Simulation summary

According to PBEsol, Ru3Co2Rh3 intermetallic [Pmm2, no. 25] (shear strain of +1.5% between the [010] and [001] directions) has a near-Fermi-level density of states (DOS, window half-width ≈ 0.2 eV) of 1.240 states/eV per atom, a degree of spin polarisation around EF of 3.48 %, a maximum site-projected spin moment of 1.234 μB, an E_strained − E_unstrained of 0.897 meV/atom and a τ_shear of 1.526 GPa. According to PBEsol, φ-AgIn2 has a near-Fermi-level density of states (DOS, window half-width ≈ 0.2 eV) of 0.391 states/eV per atom. According to r2SCAN, Hf2TaW6 intermetallic [C2/m, no. 12] (using the Ti2TaW6 cell parameters) has a near-Fermi-level density of states (DOS, window half-width ≈ 0.2 eV) of 0.677 states/eV per atom. At the MS0 level, Ni3Pt4Cu intermetallic [P4/mmm, no. 123] (pressurized to 10 GPa) shows a near-Fermi-level density of states (DOS, window half-width ≈ 0.2 eV) of 0.670 states/eV per atom, a degree of spin polarisation around EF of -43.25 % and a maximum site-projected spin moment of 1.079 μB. At the HSE06 level, manganese nickel germanide (MnNiGe) [P63/mmc, no. 194] shows a near-Fermi-level density of states (DOS, window half-width ≈ 0.2 eV) of 0.262 states/eV per atom, a degree of spin polarisation around EF of -11.54 % and a maximum site-projected spin moment of 3.985 μB. At the PBEsol level, tetragonal molybdenum monoboride (pressurized to 6 GPa) shows a near-Fermi-level density of states (DOS, window half-width ≈ 0.2 eV) of 0.318 states/eV per atom. At the r2SCAN level, Sc4C3P [R-3m, no. 166] shows a near-Fermi-level density of states (DOS, window half-width ≈ 0.2 eV) of 0.550 states/eV per atom, a GH of 66.26 GPa, a Young's modulus (Voigt–Reuss–Hill average) of 170.8 GPa, an elastic constant C11 of 228.7 GPa, an elastic constant C12 of 91.57 GPa and an elastic constant C13 of 96.74 GPa. At the HSE06 level, NiTiPt intermetallic [Imma, no. 74] (pressurized to 4.5 GPa) shows a near-Fermi-level density of states (DOS, window half-width ≈ 0.2 eV) of 0.296 states/eV per atom. According to r²SCAN+D3(BJ), Mg2AlSi2 [Immm] (-1.6% uniaxial strain along [010]) has a near-Fermi-level density of states (DOS, window half-width ≈ 0.2 eV) of 0.316 states/eV per atom, an E_strained − E_unstrained of 3.055 meV/atom and a tension-positive uniaxial stress of -3.503 GPa. According to r2SCAN, calcium rhenium oxide (Ca2ReO4) [I4/mmm, no. 139] has a near-Fermi-level density of states (DOS, window half-width ≈ 0.2 eV) of 0.263 states/eV per atom. At the r2SCAN level, Fe2IrAl3 intermetallic [P4/mmm, no. 123] shows a near-Fermi-level density of states (DOS, window half-width ≈ 0.2 eV) of 0.601 states/eV per atom, a degree of spin polarisation around EF of -70.88 % and a maximum site-projected spin moment of 0.772 μB. According to PBEsol, TiRhPtCu intermetallic [Pmmm, no. 47] has a near-Fermi-level density of states (DOS, window half-width ≈ 0.2 eV) of 0.213 states/eV per atom, a ⟨vF⟩ of 4.003 10⁵ m/s, a GH of 107.8 GPa, a Young's modulus (Voigt–Reuss–Hill average) of 280.0 GPa, a Poisson's ratio (Hill) of 0.298 and a polycrystalline P-wave velocity of 5.477 km s⁻¹. According to r2SCAN, Co2PdNi6 [C2/m] has a near-Fermi-level density of states (DOS, window half-width ≈ 0.2 eV) of 1.010 states/eV per atom, a degree of spin polarisation around EF of -74.73 % and a maximum site-projected spin moment of 2.024 μB. According to r²SCAN+rVV10, CrSb2Se6 [R3, no. 146] has a near-Fermi-level density of states (DOS, window half-width ≈ 0.2 eV) of 0.318 states/eV per atom, a degree of spin polarisation around EF of -1.84 % and a maximum site-projected spin moment of 2.943 μB. According to HSE06, Rh2NiCuAl4 intermetallic [Amm2, no. 38] (pressurized to 5 GPa) has a near-Fermi-level density of states (DOS, window half-width ≈ 0.2 eV) of 0.258 states/eV per atom. At the HSEsol level, Ti4GaC2Se [P-6m2, no. 187] shows a near-Fermi-level density of states (DOS, window half-width ≈ 0.2 eV) of 0.188 states/eV per atom.